First-principles data

r2SCAN gives gallium-doped 4H-SiC (P6_3mc) containing 1.0×10²¹ cm⁻³ of substitutional Ga_Si (2.08% of that sublattice) (periodic array of neutral dopants, site beside 4 C (hexagonal), at the undoped r2SCAN lattice, site symmetry 3m) (remark: not checked against measurements; another form is close in energy, and other methods may prefer it) an average bond length around Ga of 1.998 Å, a min. NN distance of Ga of 1.998 Å, a largest first-shell Ga–neighbor separation of 1.999 Å, a displacement of the Ga atom from its ideal lattice site of 0.01 Å, an average bond length of the replaced host atom before doping of 1.888 Å and an average relative change in lattice parameter for an unconstrained cell of 0.144 %.
ωB97M-V/SMD//B3LYP-D4 predicts that the transition state of the first step of aqueous silicon–nitrogen bond cleavage by H3PO4 in the silicon nitride model compound Si(NH2)3–NHSiH3 (3 further explicit waters, etchant at 1 mol/L, associative path; at this point: Si-O forms) has a WBI of the Si–N bond to the leaving group of 0.82, an intrinsic atomic orbital (IAO) charge on the Si center of 1.74 e, an IAO partial charge of the leaving nitrogen atom of -1.17 e and a Wiberg bond index of the forming Si–O bond of 0.19.
transition-state theory on optB88-vdW//r2SCAN+rVV10 predicts that the reaction Mo(NMe2)4 → MoC8H24N4* (in which the surface's N-Si bond parts; Mo(NMe2)4 = tetrakis(dimethylamido)molybdenum) on amorphous Si3N4 with 4.3 NH2 and 4.3 NH per nm² (1.16 nm² cell, gas at 10 Pa) (remark: r2SCAN+rVV10 missed its lab check on sticking probabilities; a structure isn't fully relaxed; its edge-sharing tetrahedra may be unusually reactive; one patch of a glass that a learned potential made; the adsorbed and transition states count from slightly different forms of the surface; the slab has a lower form; with estimated vibrations) has a decadic logarithm of the rate coefficient in s⁻¹ for reaction out of the adsorbed state at 250 °C of -2.5.
r2SCAN predicts that the 13 O atoms (those within 4 Å of the defect) at interstitial H (charge -1; as H on metal; nearest metals Zn at 1.6 Å, Zn at 1.9 Å, In at 2.7 Å, Zn at 2.9 Å and Zn at 2.9 Å) in amorphous In-Zn oxide (In:Zn = 1:3) (remark: not checked against measurements; a learned potential made the glass; usually not the lowest form at this charge; includes a lasting rearrangement of the glass; without the cell's charged background, about 0.2 eV higher per unit of positive charge) has an average initial-state O 1s core-level binding energy shift relative to the same atoms in the defect-free structure of -0.03 eV.
r2SCAN+rVV10 + SOC predicts that Sn_Se defect in a free-standing 2H-MoSe2 monolayer (remark: such values missed their lab check) has an E(1-/2-) - E_VBM of 1.84 eV, an E_CBM - E(1-/2-) of -0.38 eV and a (-1/-2) charge transition level relative to the vacuum level of -3.64 eV.
HSE06 at r2SCAN's lattice predicts that Ge on Si's site next to interstitial C in diamond cubic Si (space group Fd-3m) (charge 0, Cs symmetry, local vibrational mode: the highest of 2) has a harmonic mode frequency ω (64-site supercell, Brillouin zone sampled at one point) of 977 cm^-1.
r2SCAN+rVV10 predicts that t-phase HfO2 (P42/nmc) doped with 6.25% Gd (cation-site basis) and 3.12% F (anion-site basis) (stress-free, Hf30Gd2O62F2 SQS supercell, one configuration) (remark: the tetragonal cell is distorted, and is tetragonal only on average) has a cell volume normalized per cation site of 33.60 Å3.
r2SCAN predicts that an O atom (bonded to 3 Ga; 2.42 Å from the defect) at interstitial H (charge -1; as H on metal; nearest metals Ga at 1.7 Å, Ga at 1.8 Å, Ga at 2.3 Å, Ga at 2.8 Å and In at 3.3 Å) in In-Ga-O in the amorphous phase (In:Ga at. ratio 1:5) (remark: not checked against measurements; a learned potential made the glass; usually not the lowest form at this charge; without the cell's charged background, about 0.2 eV higher per unit of positive charge; with the core hole its sign may differ) has an O 1s XPS binding energy shift (initial-state approximation) referenced to the mean of all O sites in the defect-free film of -0.29 eV and an initial-state contribution to the O 1s binding energy shift, referenced to the same atom with no defect present of -0.35 eV.
scalar-relativistic CCSD(T) gives an isolated neutral Co–Ag atom pair (lowest-energy electronic solution found, vs. two non-interacting atoms) (remark: not checked against measurements) a two-body interaction energy at 1.5 Å separation of 14.37 eV, a two-body interaction energy at 1.6 Å separation of 8.891 eV, a two-body interaction energy at 1.8 Å separation of 2.664 eV, a two-body interaction energy at 2 Å separation of 0.091 eV and a two-body interaction energy at 2.2 Å separation of -0.874 eV.
optB88-vdW//rev-vdW-DF2 predicts that the reaction CH3N* → CH2N* + H* on Si-terminated hexagonal MoSi2(10-11) (remark: the same calculation in rev-vdW-DF2 missed its lab check) has an activation energy (Ea) relative to the adsorbed reactant state of 0.91 eV.
RPBE//r2SCAN+rVV10 predicts that the reaction 1/2 I2(g) → I(surface) on I-adsorbed Ag(111) (θ = 10.4 I/nm², initially adsorbate-free surface) (0.86 nm² surface cell) (remark: r2SCAN+rVV10 missed its lab check; a rebuilt layer, which a real surface needn't reach) has an average ΔE of reaction over the coverage range from zero to the present coverage of -0.60 eV and an average ΔE of reaction over the coverage range from 7.0 per nm² to the present coverage of -0.50 eV.
transition-state theory on RPBE with r2SCAN+rVV10's prefactor gives a lone copper adatom at an A step on Cu(111) whose edge has bismuth in every second site (remark: the same calculation in r2SCAN+rVV10 missed its lab check on barriers; the adatom is metastable, as it's lower once it enters or rearranges the surface; the added element's arrangement is assumed; the prefactor is assumed, and may be tenfold off) a rate constant k(25 °C) per path for descent of the step by the exchange mechanism of 590000 s⁻¹, a rate constant k(100 °C) per path for descent of the step by the exchange mechanism of 1.2e+07 s⁻¹, a rate constant k(250 °C) per path for descent of the step by the exchange mechanism of 3.8e+08 s⁻¹ and a rate constant k(400 °C) per path for descent of the step by the exchange mechanism of 2.6e+09 s⁻¹.